First-principles data

r2SCAN+rVV10 gives Sn2SiF8 in #12 a hole DOS effective mass of 9.5 m0, an effective valence band density of states (300 K) of 7.3e+20 cm⁻³ and an energy offset between the first and second valence bands of 0.31 eV.
HSE06 predicts that Cs2Ag2ThSe4 in #12 has a computed electronic band gap of 1.93 eV.
r²SCAN predicts that Rh5Ga2P in #55 has a Fermi-level density of states of 0.58 per eV per atom.
r2SCAN+rVV10 shifted to the HSE06 gap predicts that InSe3 in #1 has a principal refractive index at 589 nm (axis close to the bc-plane normal) of 2.97, a n(589 nm) at 38° from the b axis of 3.34 and a refractive index (589 nm, 16° from c) of 3.61.